{"formula": "KAgBr3 (potassium silver bromide)", "sg": "C2/m", "xc": "r²SCAN+rVV10", "mean atomic volume [Å^3/atom]": 29.5}
{"formula": "Na5Co2F12", "sg": "P-1", "xc": "r²SCAN+U", "crystallographic density Dx [g/cm3]": 3.20, "energy relative to the most stable decomposition products [meV atom⁻¹]": 1}
{"formula": "LuTiO3 (lutetium titanium oxide)", "sg": "R3c", "xc": "r2SCAN", "crystallographic density Dx [g/cm3]": 7.58, "energy relative to the most stable decomposition products [meV atom⁻¹]": 70, "cohesive energy (E_coh) [eV/atom]": 6.96}
{"formula": "TaTcO4Cl4", "sg": "Amm2", "xc": "vdW-DF3-opt2", "formation energy per atom [eV/atom]": -1.60}
{"formula": "K2Pb2O3", "sg": "I213", "xc": "r2SCAN", "total magnetic moment per atom [Bohr magnetons per atom]": 0.00}
{"formula": "BeB2C2", "sg": "Cc", "xc": "r2SCAN", "total magnetic moment per atom [Bohr magnetons per atom]": 0.00}
{"formula": "CrMn2C2", "sg": "Pnma", "case": "no spin", "xc": "PBE", "mean atomic volume [Å^3/atom]": 8.4}
{"formula": "La3Cd2Al7", "sg": "R-3m", "xc": "r2SCAN", "formation energy per atom [eV/atom]": -0.43}
{"formula": "SnClF3", "sg": "P4/nmm", "xc": "r²SCAN+rVV10", "K0 [GPa]": 37}
{"formula": "NaLi2NbO4 (sodium lithium niobium oxide)", "sg": "Pc", "case": "no spin", "xc": "r2SCAN", "rigidity modulus [GPa]": 24, "Young's modulus of elasticity [GPa]": 63}
{"formula": "RbSb2O3I", "sg": "R3m", "xc": "r²SCAN+rVV10", "crystallographic density Dx [g/cm3]": 4.70, "energy relative to the most stable decomposition products [meV atom⁻¹]": 21, "cohesive energy (E_coh) [eV/atom]": 3.85}
{"formula": "Cs2AuCl4 (cesium gold chloride)", "sg": "Cmmm", "xc": "r²SCAN+rVV10", "crystallographic density Dx [g/cm3]": 4.35, "energy relative to the most stable decomposition products [meV atom⁻¹]": 40, "cohesive energy (E_coh) [eV/atom]": 3.09}
{"formula": "Ti2CuSb3", "sg": "P-4m2", "xc": "r2SCAN", "total magnetic moment per atom [Bohr magnetons per atom]": 0.08}
{"formula": "Fr2MnTeO6", "sg": "P-6m2", "xc": "r²SCAN+U", "theoretical direct gap Eg^dir [eV]": 2.83}
{"formula": "Y4AsP2", "sg": "I4/mmm", "xc": "r2SCAN", "formation energy per atom [eV/atom]": -1.53}
{"formula": "CaLa2Si2", "sg": "P4/mbm", "xc": "r²SCAN+rVV10", "formation energy per atom [eV/atom]": -0.76}
{"formula": "NaMnCd3P3 (sodium manganese cadmium phosphide)", "sg": "R3m", "xc": "r²SCAN+rVV10", "total magnetic moment per atom [Bohr magnetons per atom]": 0.00}
{"formula": "BiVO3", "sg": "Cc", "xc": "PBE+U", "remark": "the magnetic order is undecided", "total magnetic moment per atom [Bohr magnetons per atom]": 0.40}
{"formula": "Nb2FeB2 (niobium iron boride)", "sg": "P4/mbm", "case": "no spin", "xc": "r2SCAN", "mean atomic volume [Å^3/atom]": 11.1}
{"formula": "NiTa2Te2 (nickel tantalum telluride)", "sg": "P2/m", "xc": "PBE", "mean atomic volume [Å^3/atom]": 28.5}
{"formula": "RbHgBr3 (rubidium mercury bromide)", "sg": "P4/mmm", "xc": "r²SCAN+rVV10", "crystallographic density Dx [g/cm3]": 5.49, "energy relative to the most stable decomposition products [meV atom⁻¹]": 13, "cohesive energy (E_coh) [eV/atom]": 2.35}
{"formula": "Cu2GaBSe4", "sg": "I-4", "xc": "r2SCAN", "crystallographic density Dx [g/cm3]": 5.63, "energy relative to the most stable decomposition products [meV atom⁻¹]": 36, "cohesive energy (E_coh) [eV/atom]": 3.74}
{"formula": "LiCdCl3", "sg": "R-3m", "xc": "HSE06", "theoretical direct gap Eg^dir [eV]": 4.60}
{"formula": "Pb2ZrTiO6", "sg": "P4mm", "xc": "PBE", "crystallographic density Dx [g/cm3]": 7.48, "energy relative to the most stable decomposition products [meV atom⁻¹]": 32, "cohesive energy (E_coh) [eV/atom]": 5.98}